Calculated properties

At the r2SCAN level, VNb2TaO10 (Pm) shows a shortest distance from V to its first shell of neighbours of 1.600 Å and a longest distance from V to its first shell of neighbours of 2.023 Å. At the PBE+D3(BJ) level, CrVS4 (P2/m) shows a shortest distance from V to its first shell of neighbours of 2.321 Å and a longest distance from V to its first shell of neighbours of 2.340 Å. At the PBE level, VTi3O8 (C2/m) shows a shortest distance from V to its first shell of neighbours of 1.927 Å and a longest distance from V to its first shell of neighbours of 1.962 Å. According to r2SCAN, VTaZrSi6 (P2) has a shortest distance from V to its first shell of neighbours of 2.517 Å and a longest distance from V to its first shell of neighbours of 2.850 Å.